DFT results

Formula	Space group	System	Functional	Formation energy [eV]
CaMn2F6	P42/mnm	neutral Mn vacancy, Mn-rich	r²SCAN+U	5.48
barium samarium selenide (BaSm$_{2}$Se$_{4}$)	Pnma	neutral selenium vacancy ($\mathrm{V_{Se}}$), Se-rich regime	r²SCAN+rVV10	4.43